Cr2PbGeI2, ultrathin sheet, +1.5% in-plane biaxial strain; DFT (PBEsol); highest spin moment of any atom: 3.637 Bohr magnetons
WC-type MoN, (10-10) in-plane biaxial strain of -3%, no out-of-plane cell relaxation; SevenNet-0 (machine-learned potential); strain energy: 47.41 meV atom⁻¹; average in-plane normal stress (+ tensile, − compressive): -26.78 GPa
CdCrO2 (P4/mmm); rev-vdW-DF2 (remark: not the ground state); E_f: -1.22 eV atom⁻¹
monoclinic Ge2Bi2Se2Te3 (No. 8); DFT (PBE) (remark: doubtful: it includes the strain energy of another functional's geometry); E_f: -0.15 eV atom⁻¹